r²SCAN+rVV10 gives tetrakis(dimethylamido)hafnium adsorbed on a full inhibitor layer of butanethiol (bound by BuSH + OH* → C4H9S* + H2O; 3.1 per nm²), less one molecule per cell, on amorphous Ta2O5 with 4.7 OH per nm² (1.27 nm² cell) (remark: not checked against measurements; one patch of a glass that a learned potential made; the slab has a lower form) a molecular adsorption energy (negative if bound) of -1.63 eV. optB88-vdW//r²SCAN+rVV10 gives dichlorobis(cyclopentadienyl)hafnium adsorbed on bare copper(111) (supercell area of 0.88 nm²) (remark: not checked against measurements) a molecular adsorption energy (negative if bound) of -0.94 eV. ωB97M-V//r²SCAN+rVV10 gives butanethiol adsorbed on amorphous TiO2 surface with an OH density of 4.1 nm⁻² (supercell area of 1.46 nm²) (remark: not checked against measurements; one patch of a glass that a learned potential made) a molecular adsorption energy (negative if bound) of -1.12 eV. r²SCAN+rVV10 gives MoO2Br2 adsorbed on a full inhibitor layer of acetic acid (bound by AcOH + OH* → C2H3O2* + H2O; 3.4 per nm²) on amorphous SiO2 surface with an OH density of 4.1 nm⁻² (supercell area of 1.45 nm²) (remark: not checked against measurements; one patch of a glass that a learned potential made; the slab has a lower form) a molecular adsorption energy (negative if bound) of -0.89 eV. rev-vdW-DF2//r²SCAN+rVV10 predicts that tetrakis(dimethylamido)molybdenum adsorbed on a full inhibitor layer of acetic acid (bound by AcOH + NH2* → C2H3O2* + NH3; 4.3 per nm²) on amorphous Si3N4 with 4.3 NH2 and 4.3 NH per nm² (1.16 nm² cell) (remark: not checked against measurements; one patch of a glass that a learned potential made; the slab has a lower form) has a molecular adsorption energy (negative if bound) of -0.60 eV. rev-vdW-DF2//r²SCAN+rVV10 gives tricarbonyl(2,3-dimethylbutadiene)ruthenium adsorbed on a full inhibitor layer of pyridine (bound by pyridine → pyridine*; 2.5 per nm²) on bare ruthenium(0001) (supercell area of 1.57 nm²) (remark: not checked against measurements; it binds more strongly between the inhibitors) a molecular adsorption energy (negative if bound) of -0.61 eV. RPBE//r²SCAN+rVV10 predicts that acetone adsorbed on bare TiN(100) surface (supercell area of 1.16 nm²) (remark: not checked against measurements) has a molecular adsorption energy (negative if bound) of 0.01 eV. rev-vdW-DF2//r²SCAN+rVV10 predicts that H2 adsorbed on a full inhibitor layer of aniline (bound by aniline → C6H6N* + ½ H2; 2.6 per nm²) on bare molybdenum(110) (supercell area of 1.54 nm²) (remark: r2SCAN+rVV10 missed its lab check on layers' densities and losses) has a molecular adsorption energy (negative if bound) of -0.06 eV. rev-vdW-DF2//r²SCAN+rVV10 predicts that bis(ethylcyclopentadienyl)ruthenium adsorbed on bare a-Al2O3 (supercell area of 1.11 nm²) (remark: this method missed its lab check on desorption; includes a rearrangement of the surface; one patch of a glass that a learned potential made) has a molecular adsorption energy (negative if bound) of -1.55 eV. optB88-vdW//r²SCAN+rVV10 gives HfCl4 adsorbed on a full inhibitor layer of bis(dimethylamino)dimethylsilane (bound by SiMe2(NMe2)2 + H* → SiC4H12N* + C2H7N; 1.7 per nm²), less one molecule per cell, on amorphous HfO2 surface with an OH density of 6.7 nm⁻² (supercell area of 1.19 nm²) (remark: not checked against measurements; one patch of a glass that a learned potential made) a molecular adsorption energy (negative if bound) of -2.05 eV. optB88-vdW//r²SCAN+rVV10 predicts that isopropoxodimethylaluminium adsorbed on a full inhibitor layer of acetylacetone (enol) (bound by Hacac → C5H7O2* + ½ H2; 2.7 per nm²) on bare tungsten(110) (supercell area of 1.48 nm²) (remark: not checked against measurements) has a molecular adsorption energy (negative if bound) of -0.70 eV. HSE06-D3(BJ)//r²SCAN+rVV10 predicts that MoCl5 adsorbed on Cu2O(100) with 5.6 bridging OH per nm² (a model of copper's native oxide) (1.43 nm² cell) (remark: not checked against measurements; an electron probably moves on adsorption; includes a rearrangement of the surface; its electronic state is in doubt) has a molecular adsorption energy (negative if bound) of -2.59 eV. r²SCAN+rVV10 gives MoO2Cl2 adsorbed on a full inhibitor layer of acetylacetone (enol) (bound by Hacac + OH* → C5H7O2* + H2O; 3.0 per nm²) on hydroxylated ZrO2(-111) in the monoclinic phase, with 4.5 bridging OH/nm² (supercell area of 1.33 nm²) (remark: not checked against measurements) a molecular adsorption energy (negative if bound) of -0.87 eV.